Simulation summary

| compound | space group | method | result |
|---|---|---|---|
| trigonal KH3PO4F | P3 | r2SCAN+rVV10 | formation energy per atom -1.9 eV per atom |
| monoclinic RbNaCoO5P | P2_1/m | DFT (r2SCAN) | V/N 16 Å3/atom |